Computed values

## ordered CuIn0.5Ga0.5Se2 (space group I-4)
r2SCAN results
bulk modulus B_0: 65 GPa